DFT results

Hf<sub>4</sub>ZrCN<sub>4</sub> (space group R3m)
functional: PET-MAD-S 1.6 (machine-learned potential)
lowest optical phonon at the zone centre (negative if imaginary): 75.04 cm⁻¹

SnSiO4 (space group Pmma)
functional: DFT (LDA)
volume: 22.2 Å³/atom

AlB<sub>3</sub>N<sub>4</sub> (space group Imm2), external pressure of 1 GPa
functional: PBE+D3(BJ)
volume: 9.6 Å³/atom

YCuSe2 (space group P21/c)
functional: PET-OMat-S+D3(BJ) (machine-learned potential)
volume: 20.2 Å³/atom